DFT results

Compound; Symmetry; System; Functional; Remark; Result
intermetallic BaSrPt2Sn6; Amm2, #38; -; rev-vdW-DF2; -; electronic density of states near the Fermi level (within about 0.4 eV) 0.371 states/eV per atom
W4S6TeSe; Pm, #6; -; r2SCAN+D3(BJ); doubtful; average electron effective mass 0.67 mₑ
Ca8BiSb5; I-4; neutral Ca interstitial, 28-atom cell, from the pure elements; MS-PBEl; doubtful: it includes the strain energy of another functional's geometry; formation energy E_f 0.82 eV
intermetallic Hf2RuPdBi2; I-42d, #122; -; r2SCAN; -; harmonic mean of the directional hole effective masses 0.280 mₑ
gallium tantalum oxide (GaTaO4); Pna21, #33; -; MACE-MPA-0 (machine-learned potential); -; average volume per atom 11.0 Å^3/atom
intermetallic RuCu4Al5; Cm, #8; H_i⁰ center, calculated in a cell of 30 atoms; r2SCAN+rVV10; -; electronic density of states near the Fermi level (within about 0.4 eV) 0.285 states/eV per atom
CdIn2O4; I41/amd; Cu substituting for Cd, 1 in 4; Hartree-Fock; -; "total magnetic moment per cell 1 Bohr magnetons; maximum local spin moment 0.963 Bohr magnetons"
FeGa; R-3m; In substituting for Ga (site 1 of 3), 1 in 13; r2SCAN; -; "electronic density of states near the Fermi level (within about 0.4 eV) 0.465 states/eV per atom; spin polarisation of the electronic states near the Fermi level -61.68 %; total magnetic moment per cell 30.76 Bohr magnetons; maximum local spin moment 2.701 Bohr magnetons"
intermetallic YAu2Ga2; P4/nmm, #129; (100) surface plane, film thickness 6.4 Å; MS1; -; electronic density of states near the Fermi level (within about 0.2 eV) 0.679 states/eV per atom
iridium gold silicide (Ir2AuSi2); I4/mmm, #139; (101) surface plane, film thickness 10.4 Å; PBEsol; -; surface energy γ 2.20 J m-2
intermetallic Pd4Cu3Ga2; -; slab model of the (10-10) surface, ca. 7 Å thick, in the ordered crystal's own setting, outermost Cu sites occupied by Mn; PBEsol; doubtful; spin polarisation of the electronic states near the Fermi level -7.31 %
Hf5In3; Cmmm; neutral In vacancy (next to 8 Hf and 4 In), 32-atom cell, In-rich; PET-OMat-S (machine-learned potential); -; formation energy E_f 1.81 eV
intermetallic TaMnIrRh; I-4m2, #119; -; LDA; -; "electronic density of states near the Fermi level (within about 0.4 eV) 0.871 states/eV per atom; maximum local spin moment 2.576 Bohr magnetons"
Ru5Co2; R-3m; -; PET-OMat-S (machine-learned potential); without LO-TO splitting; ω_max(Γ) 249 cm-1
yttrium silicide (YSi2); P6/mmm, #191; As_Si center, 1 in every 24 substituted; PBEsol; -; electronic density of states near the Fermi level (within about 0.4 eV) 0.508 states/eV per atom
intermetallic ScPt5Zn4; P4/mmm, #123; (110) surface plane, film thickness 4.1 Å; r2SCAN+SOC; -; work function 4.55 eV
intermetallic MnRe3Au4Ga8; Fmm2, #42; -; r2SCAN; -; net magnetic moment μ 0.26 μ_B/atom
CrGeO4; I41md, #109; -; WC; -; "electronic density of states near the Fermi level (within about 0.4 eV) 0.204 states/eV per atom; spin polarisation of the electronic states near the Fermi level 99.75 %; maximum local spin moment 1.828 Bohr magnetons"
strontium bismuth antimonide (Sr4Bi2Sb); I-42d, #122; Va_Bi⁰ center, vs. pure elements, 28 atoms/cell; PET-MAD-S 1.6 (machine-learned potential); -; formation energy E_f 0.58 eV
strontium platinum silver antimonide (Sr2Pt3AgSb4); C222, #21; Ba_Sr center, 1 in every 6 substituted; OFR2; doubtful: it includes the strain energy of another functional's geometry; substitution energy E_sub -0.28 eV
Ti4Ir2Co4NiPtAl4; I-42m, #121; -; PET-OMat-S (machine-learned potential); -; average volume per atom 13.5 Å^3/atom
Fr3TeSe; P-6; neutral Te-on-Se antisite, 30-atom cell; HSE06; -; "theoretical largest energy gap near the Fermi level 1.765 eV; theoretical E_LUMO − E_HOMO 1.765 eV"
CuAl2-type Cr2B; -; Ti_Cr center, 1 in every 16 substituted; HSE06; -; electronic density of states near the Fermi level (within about 0.4 eV) 0.428 states/eV per atom
Li2MgTiO4; I-4m2; neutral O vacancy (6-fold site), 40-atom cell; r2SCAN; -; "average outward displacement of the defect's nearest neighbors 0.124 Å; maximum atomic displacement in the host lattice 0.250 Å"